Al(CH3CH(CH2)CH3)3F adsorbed on Al-terminated RuAl(100) by rev-vdW-DF2 (remark: this method missed its lab check) → formation energy ΔEf with respect to solid aluminum and gaseous CH4, HF and H2 3.73 eV
single N2 molecule in an interstitial position in amorphous 3:1 In-Ga oxide, at a site beside a void where it rests at charge 0 as an N2 molecule, with N bonded to no metal, and N bonded to no metal, Fermi level at the conduction band minimum, against N2 gas by HSE06 (relaxed in HSE06) (remark: a learned potential made the glass; not checked against measurements; without dispersion; one site in one model) → defect formation energy, q = 0 1.90 eV
Hf(NH3)CpCl adsorbed on Hf/N-terminated HfN(100) by optB88-vdW//rev-vdW-DF2 (remark: the same calculation in rev-vdW-DF2 missed its lab check; the program warned about an electronic state) → energy of formation from Hf(s), CH4(g), HCl(g), NH3(g) and H2(g) 1.27 eV
O-site N dopant in a-InGaZnO4 (270 K/ps quench), at an O site originally bonded to Ga at 1.84 Å, Zn at 1.98 Å, Zn at 2.15 Å, In at 2.20 Å, Fermi level at the conduction band minimum, against ½N2 and ½O2 by DFT (r2SCAN) (remark: a learned potential made the glass; not checked against measurements, and a related check on crystals missed; one site in one model) → defect formation energy, q = +1 5.79 eV, defect formation energy, q = -1 3.93 eV
cyclic C(CH3)(NCH3)N(CH3)SiH adsorbed on the Co(0001) surface by rev-vdW-DF2 (remark: this method missed its lab check; some starts fell apart, so it may be short-lived) → energy of formation from CH4(g), NH3(g), SiH4(g) and H2(g) 2.86 eV
Ti(N(CH3)2)2CpN adsorbed on N/Ti-terminated TiN(100) by r2SCAN+rVV10//rev-vdW-DF2 (remark: the same calculation in rev-vdW-DF2 missed its lab check) → formation energy ΔEf with respect to solid titanium and gaseous CH4, NH3 and H2 6.59 eV
Al(acac) adsorbed on Mo(111), acac: acetylacetonate by r2SCAN+rVV10//rev-vdW-DF2 (remark: the same calculation in rev-vdW-DF2 missed its lab check) → formation energy ΔEf with respect to solid aluminum and gaseous CH4, H2O and H2 1.31 eV
CHCCHCCCH_ads on ruthenium (10-11) by RPBE//rev-vdW-DF2 (remark: the same calculation in rev-vdW-DF2 missed its lab check) → E_form using CH4 gas and H2 gas as references 7.46 eV
CH3CCHCCH2 adsorbate on the Al/Sc-terminated Al3Sc(111) facet by rev-vdW-DF2 (remark: this method missed its lab check) → E_form using CH4 gas and H2 gas as references 4.77 eV
H* on Rh(111) with 4.0 pre-adsorbed NH* per nm², 1.01 nm² cell by optB88-vdW//rev-vdW-DF2 (remark: the same calculation in rev-vdW-DF2 missed its lab check on clean surfaces) → energy of formation from H2(g) -0.38 eV, adsorption energy penalty vs. the clean surface (positive = weaker binding) 0.08 eV
Si vacancy near the interface of coherently strained Si0.5Ge0.5 on a Si(001) substrate, 2.1 Å into the Si0.5Ge0.5 from interface 1, at a site bonded to 2 Ge + 2 Si, Fermi level at the VBM of Si0.5Ge0.5, against Si by DFT (r2SCAN) (remark: one site in one model; a nearby site is lower; a lower state of another sort isn't counted; not checked against measurements) → formation energy (q = 0) 3.17 eV
interstitial F in amorphous In-Ga-Zn oxide (In:Ga:Zn = 1:3:2), at a site where it rests at charge -1 as a fluoride ion, with F bonded to Zn at 2.07 Å, Ga at 2.09 Å, Zn at 2.24 Å, Fermi level at the conduction band minimum, against ½F2 by DD-PBE0 (remark: a learned potential made the glass; not checked against measurements; one site in one model) → defect formation energy, q = -1 -4.10 eV